Computed values

According to SG4, Nb3AlC2N2 (P3m1) has a V/N of 13 Å³ per atom.
At the r2SCAN+D3(BJ)-ATM level, AlN (Fm-3m) (-3.6% biaxial strain in the (001) plane, other dimensions held) shows an ε(0) of 15. Experiment gives unstrained AlN (phase not stated) a static permittivity of 8.5 (ceramic, liquid-phase sintered).
At the DFT-PBEsol level, the Ag-Cu compound AgCu (R-3m) shows a B0 of 138 GPa.
At the hybrid DFT (HSE06) level, the Hf-Pt-Ni-Zn compound HfPtNiZn (F-43m) ((111)-plane biaxial strain: -1%) shows a V/N of 15 Å³ per atom.
At the SevenNet-0 (machine-learned potential) level, the chromium silicide Cr3Si (Fm-3m) (-1.6% uniaxial strain parallel to [001]) shows an elastic strain energy of 0.999 meV atom⁻¹ and a uniaxial stress (tension positive) of -1.794 GPa.
At the SCAN+rVV10 level, ZrNbCN (P4/mmm) shows a V/N of 12 Å³ per atom.
At the HISS level, Hg7Se3Te4 (R3m) shows a computed band gap of 0.0 eV.
According to hybrid DFT (HSE06), Cs2KRbAu4Se4 (Imm2) (+2% uniaxial strain along [100], other dimensions held) has a computed band gap of 2.6 eV.
At the DFT (r2SCAN) level, the Re-Al-Pb compound ReAlPb (I4mm) shows a crystallographic density Dx of 13.21 g/cm^3, an average nearest-neighbor distance of 2.700 Å, an a-axis length of 3.401 Å, a lattice parameter c of 9.136 Å and a ⟨d⟩ from the Pb site to its 10 NNs of 2.937 Å.
At the HSE06+D3 level, BSeCl (Amm2) (+2% uniaxial strain parallel to [010]) shows a V/N of 27 Å³ per atom.
At the DFT (r2SCAN) level, Ba2SrH3O3Br3 (R3) shows a one-third of the trace of the high-frequency dielectric tensor of 3.029, a polarization-averaged long-wavelength refractive index of 1.740 and an optical birefringence (extraordinary minus ordinary) of -0.044.
According to PET-OMat-S (machine-learned potential), ordered Y2P0.5As0.5Bi (P2/m) has a ΔHf of -1.2 eV/atom.
According to LAK, ordered VNbMo0.5W0.5P3 (R3) (remark: doubtful: it includes the strain energy of another functional's geometry) has a ΔHf of -0.7 eV/atom.
According to HISS, the Ni-Cu compound NiCu (Pm-3m) has a net magnetization of 0.3 μ_B/atom.
At the PET-OMAD-S (machine-learned potential) level, CaPdCu4 (F-43m) (remark: without LO-TO splitting) shows an ω_max(Γ) of 294 cm-1.
At the DFT (r2SCAN) level, Sn3Ge2SiN8 (R3m) shows a V/N of 11 Å³ per atom.